First-principles data

DFT-PBEsol run on intermetallic VPd₂Cu, (110) thin film, ca. 8 Å thick, outermost copper exchanged for nickel finished: magnetization M = 0.27 μB/atom